Simulation summary

Formula, Symmetry, System, Theory, Remark, Result
cadmium-doped GaP (F-43m) with a dopant concentration of 3.9×10²⁰ atoms/cm³ (1.56% of the gallium replaced), -, "without spin-orbit coupling, periodic arrangement of neutral dopant atoms, undoped bulk r2SCAN cell dimensions", LAK on r2SCAN geometries, not checked against measurements, "v_doped/v_undoped (band velocity at the Fermi surface, supercell folding corrected) 0.90; unfolded-band spectral weight at kF 79 %; Cd band character at EF 4.2 %; contribution of the replaced host atom to the band at the Fermi surface before doping 0.4 %"
anatase TiO2 with 1 Dy for Ti and 1 F for O in 16 formula units, -, "lowest arrangement found, stress-free", LDA, the same calculation in r2SCAN+rVV10 missed its lab check; the rutile cell can't hold a distortion that may lower it; these methods wrongly put other TiO2 phases below rutile, total energy with respect to the rutile phase -37.5 meV per formula unit
otherwise H-terminated Si(111), -, "band of the rock of SiH2 bonded to Cl and Si (mixed with the motion of the slab's own bonds; one mode per cell) at the reacting site after the step SiH2Cl2(g) → SiH2Cl* + Cl* (at two neighbouring top atoms (bare Si and bare Si)), lateral cell size 1.2 nm²", r2SCAN+rVV10, the product may have lower forms, wave number (harmonic) 487 cm⁻¹; harmonic frequency ω of the deuterated analog (D for H) 408 cm⁻¹
amorphous oxide of In and Zn in the atomic ratio 2:1, -, "In atom (neighbours O at 2.05, 2.12, 2.14, 2.27 and 2.45 Å; H at 1.87 Å; nearest metal Zn at 3.25 Å; 1.87 Å from the defect) at an O vacancy holding two H (charge +2; as one H on metal and a hydroxyl; the missing O was bonded to 4 In; nearest metals In at 1.9 Å, In at 2.0 Å, In at 2.4 Å, In at 2.6 Å and In at 3.3 Å)", HSE06 on r2SCAN geometries, "such values missed their lab check, which had only other elements; a learned potential made the glass; includes a lasting rearrangement of the glass", ¹¹⁵In nuclear quadrupole coupling constant (C_Q) -225 MHz; electric field gradient asymmetry parameter 0.43
tetragonal SrTiO3, I4/mcm, "Mo on Ti's site, net spin 0 μB at charge +2 and 1 μB at charge +1", DD-r2SCAN, "the carrier changes its orbital on the way; depends on the cell's size; may include a distortion of the host itself; such barriers missed their lab check, and real ones can be far lower", "Marcus barrier for electron capture in charge state +2 0.00 eV; classical activation energy for hole capture at charge +1, from the CC diagram 0.78 eV; non-radiative hole-capture barrier by Marcus theory, starting from charge state +1 0.75 eV"
HF₂⁻-mediated Sn–O bond scission in the SnO₂ model cluster Sn(OH)₃-OSn(OH)₃ in water, -, "microsolvated by 4 extra waters, 1 mol/L etchant, metal binds the entering ligand first", ωB97M-V/SMD//B3LYP-D4, "this method missed its lab check; the metal has fewer neighbors than in many solids, so may react far more easily than its film; the metal may hold too few waters; ωB97M-V's barriers on metals are below measured ones; forms with a further bridge, which can be much lower, were left out", in vacuo electronic energy contribution to the free energy of activation at 25 °C 14.0 kJ/mol; continuum solvation correction ΔΔG_solv to the free-energy barrier at 25 °C 40.2 kJ/mol; zero-point vibrational energy (ZPVE) contribution to the Gibbs energy of activation at 25 °C -0.3 kJ/mol; thermal enthalpy contribution to the Gibbs free energy of activation at 25 °C -0.1 kJ/mol; entropic barrier −TΔS‡ at 25 °C -1.6 kJ/mol
Cl-covered Ge(001)-2×1, -, "reaction Ge2H6(g) + Cl* → GeH3* + GeH3Cl(g) (exchange with a surface group; the two bonds swap partners) at a surface Sn atom next to Ge, 2.56 nm² slab cell", RPBE//r2SCAN+rVV10, not checked against measurements, adsorption energy before reaction (negative if bound) 0.62 eV
am-Al₂O₃ with a surface F concentration of 7.2 at./nm², -, "N atom (bonded to 2 C and Si, and to Al of the surface; N-C 1.50 Å, N-Si 1.82 Å, N-surface Al 2.10 Å) of intact adsorbed SiMe2(NMe2)2, surface coverage 0.90 nm⁻²", HSE06 ΔSCF on r2SCAN+rVV10 geometries, "not checked against measurements; one small patch, and a learned potential made the glass; the surface is metastable, as it has a lower form", N 1s BE shift referenced to N attached to 2 C and one Si in BDMADMS vapor 3.03 eV